Relaxed structures from a DFT study of SiHCl3 adsorbed on Si-terminated Mo3Si(110) precovered with 8.9 Cl per nm²

They can include metastable forms and reference structures, such as a clean host or a free molecule. Learned potentials proposed many of the starting structures, and made any amorphous part.

A slab (Cl15HMo48Si25), relaxed in rev-vdW-DF2 with the first 32 atoms held:
89
Lattice="11.9807 0 0 -3.9936 11.2955 0 0 0 27.5" pbc="T T F"
Si 5.99 0 6
Si 9.984 1.412 6
Si 1.997 2.824 6
Si 5.99 4.236 6
Si -1.997 5.648 6
Si 1.997 7.06 6
Si 5.99 8.472 6
Si -1.997 9.884 6
Mo 0.499 0.706 6.865
Mo 3.494 0.706 6.865
Mo -0.499 3.53 6.865
Mo 8.486 3.53 6.865
Mo 4.493 6.354 6.865
Mo 7.488 6.354 6.865
Mo 0.499 9.178 6.865
Mo 3.494 9.178 6.865
Mo 7.987 0.706 7.729
Mo 5.99 2.118 7.729
Mo 3.994 3.53 7.729
Mo 1.997 4.942 7.729
Mo 0 6.354 7.729
Mo -1.997 7.766 7.729
Mo 7.987 9.178 7.729
Mo 5.99 10.589 7.729
Mo 1.498 2.118 8.594
Mo 10.483 2.118 8.594
Mo 6.489 4.942 8.594
Mo 9.485 4.942 8.594
Mo 2.496 7.766 8.594
Mo 5.491 7.766 8.594
Mo -1.498 10.589 8.594
Mo 1.498 10.589 8.594
Si 4.014 1.431 9.417
Si 7.959 2.838 9.405
Si 0 4.247 9.447
Si 4.013 5.63 9.447
Si 8.008 7.08 9.417
Si -0.028 8.486 9.406
Si 3.994 9.895 9.447
Si -3.974 11.278 9.449
Mo 9.462 0.649 10.313
Mo 6.549 0.795 10.343
Mo 2.531 3.584 10.333
Mo 1.474 6.297 10.312
Mo -1.439 6.443 10.345
Mo 6.526 9.232 10.334
Mo 5.433 3.46 10.443
Mo -2.554 9.108 10.444
Mo 2.012 0.754 11.128
Mo -0.003 2.115 11.133
Mo 9.985 3.494 11.083
Mo 8.003 4.968 11.086
Mo 6.006 6.403 11.125
Mo 3.99 7.763 11.132
Mo 1.998 9.142 11.083
Mo 0.016 10.616 11.087
Mo 7.695 2.307 12.009
Mo 0.48 4.869 12.037
Mo 3.511 5.072 12.048
Mo -0.291 7.957 12.011
Mo 4.475 10.516 12.037
Mo 7.505 10.72 12.053
Mo 4.313 1.853 12.155
Mo 8.306 7.502 12.155
Si 9.983 5.568 12.637
Si 1.998 11.217 12.637
Si 6.057 4.335 12.749
Si 1.929 2.859 12.844
Si 5.92 8.505 12.844
Si -1.934 9.984 12.755
Si 9.987 1.391 12.861
Si 2 7.039 12.86
Cl 7.341 3.289 14.307
Cl 4.629 5.008 14.324
Cl -0.646 8.945 14.309
Cl -3.359 10.656 14.338
Cl -0.884 5.139 14.405
Cl 3.11 10.784 14.406
Cl 4.487 1.649 14.494
Cl 8.488 7.303 14.489
Cl 10.169 1.662 14.938
Cl 1.548 2.786 14.902
Cl 2.186 7.3 14.937
Cl 5.535 8.413 14.899
H 5.473 2.9 17.105
Cl 6.76 5.486 17.272
Cl 3.511 4.917 17.788
Si 5.387 4.117 17.936
Cl 5.781 3.651 19.885

A slab (Cl15HMo48Si25), relaxed in rev-vdW-DF2 with the first 32 atoms held:
89
Lattice="11.9807 0 0 -3.9936 11.2955 0 0 0 27.5" pbc="T T F"
Si 5.99 0 6
Si 9.984 1.412 6
Si 1.997 2.824 6
Si 5.99 4.236 6
Si -1.997 5.648 6
Si 1.997 7.06 6
Si 5.99 8.472 6
Si -1.997 9.884 6
Mo 0.499 0.706 6.865
Mo 3.494 0.706 6.865
Mo -0.499 3.53 6.865
Mo 8.486 3.53 6.865
Mo 4.493 6.354 6.865
Mo 7.488 6.354 6.865
Mo 0.499 9.178 6.865
Mo 3.494 9.178 6.865
Mo 7.987 0.706 7.729
Mo 5.99 2.118 7.729
Mo 3.994 3.53 7.729
Mo 1.997 4.942 7.729
Mo 0 6.354 7.729
Mo -1.997 7.766 7.729
Mo 7.987 9.178 7.729
Mo 5.99 10.589 7.729
Mo 1.498 2.118 8.594
Mo 10.483 2.118 8.594
Mo 6.489 4.942 8.594
Mo 9.485 4.942 8.594
Mo 2.496 7.766 8.594
Mo 5.491 7.766 8.594
Mo -1.498 10.589 8.594
Mo 1.498 10.589 8.594
Si 11.958 0.012 9.448
Si 4.004 1.416 9.447
Si 8.01 2.803 9.405
Si 0.012 4.262 9.417
Si 3.97 5.66 9.449
Si 7.998 7.063 9.447
Si 0.023 8.45 9.406
Si 4.005 9.909 9.417
Mo 6.553 0.792 10.342
Mo 5.445 3.489 10.313
Mo 2.535 3.582 10.334
Mo -1.433 6.439 10.345
Mo -2.542 9.136 10.312
Mo 6.529 9.229 10.333
Mo 9.438 0.627 10.443
Mo 1.452 6.276 10.444
Mo 1.995 0.702 11.132
Mo 0.041 2.149 11.125
Mo 10.004 3.554 11.086
Mo 7.952 4.931 11.083
Mo 5.988 6.35 11.133
Mo 4.034 7.796 11.128
Mo 2.017 9.201 11.087
Mo -0.034 10.579 11.083
Mo 4.43 2.076 12.037
Mo 7.597 2.376 12.009
Mo 8.424 7.724 12.037
Mo -0.388 8.026 12.011
Mo 7.606 10.649 12.048
Mo 3.612 5.002 12.053
Mo 0.311 4.684 12.155
Mo 4.303 10.332 12.155
Si 9.909 5.62 12.637
Si 1.923 11.27 12.637
Si 10.054 1.508 12.749
Si 2.052 2.769 12.844
Si 2.07 7.152 12.755
Si 6.046 8.419 12.844
Si 5.97 4.231 12.861
Si -2.018 9.88 12.86
Cl 11.165 0.386 14.323
Cl 8.64 2.37 14.307
Cl 3.179 6.033 14.338
Cl 0.662 8.02 14.309
Cl 5.137 0.879 14.406
Cl 9.134 6.528 14.405
Cl 0.062 4.789 14.489
Cl 4.051 10.427 14.493
Cl 2.095 2.375 14.899
Cl 6.164 4.494 14.938
Cl 6.104 8.036 14.902
Cl -1.832 10.142 14.937
H 8.892 0.48 17.09
Cl 10.906 2.55 17.268
Cl 7.449 10.588 17.774
Si 10.067 0.799 17.923
Cl 9.493 1.01 19.872

A slab (Cl15HMo48Si25), relaxed in rev-vdW-DF2 with the first 32 atoms held:
89
Lattice="11.9807 0 0 -3.9936 11.2955 0 0 0 27.5" pbc="T T F"
Si 5.99 0 6
Si 9.984 1.412 6
Si 1.997 2.824 6
Si 5.99 4.236 6
Si -1.997 5.648 6
Si 1.997 7.06 6
Si 5.99 8.472 6
Si -1.997 9.884 6
Mo 0.499 0.706 6.865
Mo 3.494 0.706 6.865
Mo -0.499 3.53 6.865
Mo 8.486 3.53 6.865
Mo 4.493 6.354 6.865
Mo 7.488 6.354 6.865
Mo 0.499 9.178 6.865
Mo 3.494 9.178 6.865
Mo 7.987 0.706 7.729
Mo 5.99 2.118 7.729
Mo 3.994 3.53 7.729
Mo 1.997 4.942 7.729
Mo 0 6.354 7.729
Mo -1.997 7.766 7.729
Mo 7.987 9.178 7.729
Mo 5.99 10.589 7.729
Mo 1.498 2.118 8.594
Mo 10.483 2.118 8.594
Mo 6.489 4.942 8.594
Mo 9.485 4.942 8.594
Mo 2.496 7.766 8.594
Mo 5.491 7.766 8.594
Mo -1.498 10.589 8.594
Mo 1.498 10.589 8.594
Si 3.989 1.441 9.435
Si 7.974 2.824 9.445
Si 0.025 4.231 9.404
Si 3.997 5.627 9.406
Si 7.982 7.089 9.434
Si -0.013 8.472 9.446
Si 4.018 9.878 9.404
Si 7.991 11.275 9.407
Mo 9.424 0.62 10.323
Mo 6.508 0.775 10.323
Mo 1.437 6.267 10.324
Mo -1.479 6.424 10.323
Mo 5.441 3.463 10.41
Mo 2.585 3.612 10.388
Mo -2.545 9.111 10.407
Mo 6.579 9.26 10.386
Mo 1.997 0.681 11.133
Mo -0.022 2.1 11.06
Mo 9.988 3.562 11.075
Mo 8.024 4.971 11.131
Mo 5.99 6.328 11.132
Mo 3.971 7.747 11.059
Mo 2 9.21 11.075
Mo 0.036 10.619 11.133
Mo 7.539 2.2 12.027
Mo 0.345 4.764 11.99
Mo -0.448 7.849 12.028
Mo 4.339 10.412 11.988
Mo 3.665 5.24 12.144
Mo 7.66 10.887 12.143
Mo 4.348 1.914 12.195
Mo 8.343 7.564 12.187
Si 9.976 1.483 12.638
Si 1.932 2.749 12.645
Si 1.989 7.132 12.639
Si 5.926 8.396 12.642
Si 6.126 4.274 12.81
Si -1.958 5.63 12.849
Si -1.863 9.92 12.812
Si 2.037 11.277 12.851
Cl 0.908 3.582 14.332
Cl 4.899 9.246 14.322
Cl 8.852 1.903 14.412
Cl 0.863 7.547 14.412
Cl 4.069 2.097 14.518
Cl 3.563 5.458 14.479
Cl 8.062 7.745 14.509
Cl 7.56 11.117 14.481
Cl 6.551 4.423 14.835
Cl -1.444 10.061 14.842
Cl 10.022 5.207 14.905
Cl 2.038 10.844 14.906
H 7.097 9.505 17.036
Cl 5.456 7.129 17.257
Si 6.934 8.363 17.957
Cl 8.686 7.317 18.081
Cl 6.416 9.049 19.811

A slab (Cl12Mo48Si24), relaxed in rev-vdW-DF2 with the first 32 atoms held:
84
Lattice="11.9807 0 0 -3.9936 11.2955 0 0 0 27.5" pbc="T T F"
Si 5.99 0 6
Si 9.984 1.412 6
Si 1.997 2.824 6
Si 5.99 4.236 6
Si -1.997 5.648 6
Si 1.997 7.06 6
Si 5.99 8.472 6
Si -1.997 9.884 6
Mo 0.499 0.706 6.865
Mo 3.494 0.706 6.865
Mo -0.499 3.53 6.865
Mo 8.486 3.53 6.865
Mo 4.493 6.354 6.865
Mo 7.488 6.354 6.865
Mo 0.499 9.178 6.865
Mo 3.494 9.178 6.865
Mo 7.987 0.706 7.729
Mo 5.99 2.118 7.729
Mo 3.994 3.53 7.729
Mo 1.997 4.942 7.729
Mo 0 6.354 7.729
Mo -1.997 7.766 7.729
Mo 7.987 9.178 7.729
Mo 5.99 10.589 7.729
Mo 1.498 2.118 8.594
Mo 10.483 2.118 8.594
Mo 6.489 4.942 8.594
Mo 9.485 4.942 8.594
Mo 2.496 7.766 8.594
Mo 5.491 7.766 8.594
Mo -1.498 10.589 8.594
Mo 1.498 10.589 8.594
Si 4.014 1.431 9.417
Si 7.959 2.838 9.405
Si 0 4.247 9.447
Si 4.013 5.63 9.448
Si 8.008 7.079 9.417
Si -0.028 8.486 9.405
Si 3.994 9.895 9.447
Si -3.974 11.277 9.448
Mo 9.462 0.649 10.312
Mo 6.549 0.795 10.344
Mo 2.532 3.584 10.334
Mo 1.475 6.297 10.312
Mo -1.438 6.443 10.344
Mo 6.526 9.232 10.334
Mo 5.433 3.46 10.444
Mo -2.554 9.108 10.444
Mo 2.012 0.754 11.127
Mo -0.003 2.115 11.133
Mo 9.985 3.494 11.083
Mo 8.002 4.968 11.086
Mo 6.005 6.402 11.127
Mo 3.99 7.762 11.133
Mo 1.998 9.141 11.082
Mo 0.015 10.615 11.087
Mo 7.696 2.308 12.01
Mo 0.48 4.869 12.036
Mo -0.291 7.957 12.01
Mo 4.474 10.517 12.036
Mo 3.512 5.073 12.052
Mo 7.506 10.721 12.052
Mo 4.312 1.853 12.155
Mo 8.306 7.501 12.155
Si 9.983 5.569 12.636
Si 1.996 11.216 12.635
Si 1.928 2.858 12.842
Si 6.052 4.336 12.753
Si 5.921 8.506 12.842
Si -1.935 9.984 12.753
Si 9.987 1.391 12.859
Si 2 7.039 12.859
Cl 7.338 3.298 14.308
Cl 4.625 5.005 14.337
Cl -0.65 8.944 14.308
Cl -3.362 10.652 14.337
Cl -0.88 5.138 14.402
Cl 3.112 10.786 14.402
Cl 4.491 1.649 14.49
Cl 8.484 7.295 14.49
Cl 10.168 1.659 14.936
Cl 1.543 2.774 14.899
Cl 2.181 7.309 14.936
Cl 5.537 8.425 14.899
